B3LYP-D4/C-PCM run on earliest transition state on the aqueous H2O2 oxidation path of the Cd-Te bond of the CdTe cluster Cd(OH)(H2O)2-TeH, 3 further explicit waters, etchant at 1 mol/L, multistep oxidation; at this point: Te-O forms, O-O breaks and H transfer finished: Cd-Te distance (bond to the leaving group) = 2.739 Å, magnitude of the imaginary frequency = 478 cm-1
LDA on r2SCAN+rVV10 geometries run on (001)-oriented polar orthorhombic ZrO2 (space group Pca2_1) between short-circuited (110)-oriented tungsten electrodes, thickness 8 cation planes, bcc W matched in-plane to the film, ideal abrupt single-domain model, P measured from the cubic fluorite reference, per outermost cation at the top interface 1/2 O taken out and 1/2 F put in, P directed at the top interface (remark: not checked against measurements; includes any change in the interface's reconstruction) finished: energy change from the stoichiometric interface (relative to O2 and F2 at 0 K, uncorrected) = 0.39 eV per O replaced
HSE run on zinc-blende GaAs, Fe(Ga), μ_tot(q = 0) = 5 μB, μ_tot(q = -1) = 4 μB finished: transition level above valence band (0/-1) = 0.34 eV, transition level below conduction band (0/-1) = 1.01 eV [experimental value: GaAs (F-43m): defect level above the valence band 0.52 eV (for Fe, deep acceptor, Ga site), defect level below the conduction band 0.85 eV (for Fe, 218 K, acceptor, substitutional, DLOS)]
r2SCAN+rVV10 run on Ge(100)-2×1 with each dimer capped by one OH and one H and all OH aligned along one side of the row, etch step (*Ge)2(*GeH)Ge(OH) + HBr(g) → (*Ge)2(*GeH)GeBr + H2O(g) (HBr replacing OH), the Ge whose 1.80 Å bond is severed, initially bonded to O (1.80 Å) and Ge (2.44, 2.45, 2.52 Å), simulation cell of 1.28 nm² (remark: not checked against measurements) finished: reaction energy (from the separated reactants to the separated products) = -0.81 eV, reaction energy (from the separated reactants to the adsorbed products, before desorption) = -1.43 eV, desorption energy of the gaseous product = 0.62 eV
HSE run on In3AlAs4 (P-43m), Re on Al's site, an ordered alloy finished: zero phonon line (hole capture at charge 0) = 0.54 eV, relaxation energy (hole capture at charge 0) = 0.08 eV, emission peak if radiative (hole capture at charge 0) = 0.47 eV, emission width at 300 K (hole capture at charge 0) = 0.15 eV
r2SCAN on HSE06 geometries run on 4H-SiC (P63mc), S on C's site next to a vacancy of Si, 4H polytype, charge -1, spin 1/2, on the hexagonal site of C and the quasi-cubic site of Si, about C1 symmetry, nucleus: C with 4 Si at 1.87 to 1.91 Å, 2.91 Å from the atom with the most spin (remark: in a test radical the isotropic part was over 25% off the all-electron value) finished: isotropic ¹³C hyperfine coupling a = 20.4 MHz, axial ¹³C hyperfine coupling b (A∥ = a + 2b) = 5.11 MHz
optB88-vdW on rev-vdW-DF2 geometries run on bare tetragonal SrTiO3(001), SrO-ended, ordered monolayer of the thiol C10H5F17S (R-SH → RS* + H*, R = 1H,1H,2H,2H-perfluorodecyl, H* on a surface anion), 1.65 molecules per nm², 1 per cell (remark: not checked against measurements) finished: reaction energy per molecule (from the uncoated surface and the gas, negative if favourable) = -2.82 eV
r2SCAN on HSE06 geometries run on diamond (C), (O(C) + Mg(C)) complex, charge +2, spin 1, about C3v symmetry, nucleus: C with 4 C at 1.49 to 1.55 Å, 1.49 Å from the atom with the most spin, mean of 6 alike finished: net spin on the atom (in its Voronoi cell) = 0.011 electrons
r2SCAN+rVV10 + transition-state theory with a kT/h prefactor run on V_O near the interface of amorphous Al2O3 deposited on monolayer MoS2, 2.1 Å into the amorphous Al2O3 from interface 1, total charge +1, reaction: H in the O vacancy → the vacancy + H on a nearby anion (remark: one path at one site in one model; an end point may not be fully relaxed; may include a change elsewhere in the stack; not checked against measurements) finished: log10 of the zero-point-corrected reverse rate per second (at 125 °C) = -2.1, log10 of the zero-point-corrected reverse rate per second (at 400 °C) = 4.2
r²SCAN run on non-crystalline In–Ga–Zn oxide with [In]:[Ga]:[Zn] = 2:1:3, Zn atom (bonded to 5 O; 3.33 Å from the defect) at an O vacancy holding one H (charge -1; as H on metal; the missing O was bonded to 1 In and 2 Zn; nearest metals Zn at 1.2 Å, In at 1.8 Å, Zn at 2.0 Å, Zn at 3.2 Å and Zn at 3.3 Å) (remark: such values missed their lab check; a learned potential made the glass; it may ionize in a larger cell; metals trap two of the electrons, and in HSE06 such forms are almost never as stable as charge +1) finished: quadrupole coupling C_Q of ⁶⁷Zn = -4.9 MHz, field-gradient asymmetry η = 0.42
rev-vdW-DF2 run on reaction ScCp2Cl* → Sc(cyclo[CCHCHCHCH])CpCl* + H* on Al/Sc-terminated Al3Sc(111) precovered with 2.5 (Cp) per nm², surface cell area 2.03 nm² (remark: the surface itself rearranges) finished: C-H distance in the transition state (breaking bond) = 1.36 Å, magnitude of the transition state's imaginary frequency (rigid slab) = 782 cm-1, net Bader charge on the adsorbate in the transition state = -0.94 e, zero-point correction to the forward barrier = -0.18 eV
ωB97M-V//r2SCAN+rVV10 run on AsH3 adsorbed on hydroxylated monoclinic HfO2(-111), with 2.3 terminal OH, 2.3 bridging OH and 2.3 H2O per nm², coverage 0.76 per nm², intact (remark: not checked against measurements) finished: adsorption energy (negative if bound) = -0.56 eV